Calculated properties

## normal Hf-O bond in the near-interface region of HfO₂ on Ge(001), 1.8 Å into the amorphous HfO2 from interface 1, the upper (001) face of Ge against HfO2, total charge 0, reaction: among the atoms of Hf-O + HF, a step that breaks O-Hf, O-Hf, O-Hf, O-Hf, Hf-O and O-H and forms O-Hf and O-H
HISS results
remark: one path at one site in one model; a more direct path may be much lower; not checked against measurements
energy of the transition state relative to the neutral site alone and HF in the gas: 0.31 eV

## oxygen vacancy near the interface of silicon (001) with Si₄O₅N₂, 0.8 Å into the amorphous Si4O5N2 from interface 1, total charge 0, reaction: among the atoms of Si-Si + HF, a step that breaks F-H and forms Si-F and Si-H
RPBE results
remark: one path at one site in one model; a more direct path may be much lower; an end point may not be fully relaxed; may include a change elsewhere in the stack; more than one step, with one saddle converged; not checked against measurements
energy of the transition state relative to the neutral site alone and HF in the gas: 1.08 eV

## regular Si-O bond near the interface of amorphous SiO₂ on β-Ga₂O₃(2̄01), 1.7 Å into the amorphous SiO2 from interface 1, total charge 0, reaction: Si-O + HF → Si-F + H-O
RPBE results
remark: one path at one site in one model; the bonds that change differ from those named; an end point may not be fully relaxed; the top is that of the reactants' approach, before the bond breaks; not checked against measurements
energy of the transition state relative to the neutral site alone and HF in the gas: 1.41 eV

## regular As-As bond near the Al₂O₃/As-terminated GaAs(001) interface, 1.0 Å into the GaAs from interface 1, the upper As-terminated (001) face of GaAs against Al2O3, total charge 0, reaction: among the atoms of As-As + HF, a step that breaks As-H and forms As-H
r2SCAN+rVV10 results
remark: one path at one site in one model; a more direct path may be much lower; not checked against measurements
energy of the transition state relative to the neutral site alone and HF in the gas: -0.64 eV

## regular near-interface Si-N bond for nitrided SiO₂ on polar-face 4H-SiC, 0.3 Å into the amorphous SiO2 from interface 1, the Si face, (0001), of 4H-SiC against nitrided SiO2, total charge 0, reaction: Si-N + HF → Si-F + H-N
DFT-HSE06 results
remark: one path at one site in one model; an end point may not be fully relaxed; more than one step, with one saddle converged; not checked against measurements
energy of the transition state relative to the neutral site alone and HF in the gas: 1.94 eV